{"compound": "antipolar Pbca phase of ZrO2 with Er substituted on 6.25% of the cation sites and 1.56% of the O sites vacant for charge compensation", "system": "clamped to the polar phase's (001) plane at +2% biaxial strain, in its own lowest orientation, one quasi-random Zr30Er2O63 cell", "method": "r²SCAN+rVV10", "effective coordination number around Er": 6.4, "mean bond distance of Er to its bonded neighbours [angstrom]": 2.264, "effective coordination number around Zr": 6.7, "mean bond distance of Zr to its bonded neighbours [angstrom]": 2.159, "effective coordination number around O": 3.4, "mean bond distance of O to its bonded neighbours [angstrom]": 2.162}